Simulation summary

crystal, space group, case, functional, remark, result
the aqueous cleavage of the Si-N bond of SiH(NH2)2-NHSiH3 (a cluster model of hydrogen-rich nitride or polysilazane) by water, -, "3 further explicit waters, in pure water, associative path", LC-ωPBE-D3(BJ)/SMD//B3LYP-D4, this method missed its lab check, "free energy of the pre-reaction complex with respect to the isolated reactants at 25 °C 11.8 kJ/mol; Gibbs energy of activation Δ‡G for TS1 measured from the isolated reactants (formation of the Si-O bond, 25 °C) 70.8 kJ/mol; ΔG for forming the first intermediate, an adduct, from the separate reactants at 25 °C -17.2 kJ/mol; Gibbs energy ΔG of transition state 2 (transfer of hydrogen) relative to the infinitely separated reactants at 25 °C 15.8 kJ/mol; relative free energy at 25 °C of the adduct formed as the second intermediate, with the sum of the isolated reactants set to zero 17.1 kJ/mol; Int3 adduct free energy vs. free reactants (25 °C) 3.0 kJ/mol"
CHCHCHC* → CCHCHC* + H* on Ir(111), -, -, RPBE//rev-vdW-DF2, -, "intrinsic activation energy of the surface step, from the adsorbed reactant 0.39 eV"
Al8Mo3, C2/m, "vacancy-mediated Mo self-diffusion jump, Mo(4i) → equivalent site, d = 3.63 Å, fractional (Δx, Δy, Δz) = (0, -1, 0), cell angle β = 101°", DFT-PBEsol, not checked against measurements, forward hop barrier 6.09 eV
CaF2, Fm-3m, "fluorite-type structure, in shear on (111) along [11-2], other stresses relaxed", DFT-r2SCAN, on a k-mesh that may miss the band edges; past the first instability in r2SCAN, computed Eg at 28% strain in shear 6.94 eV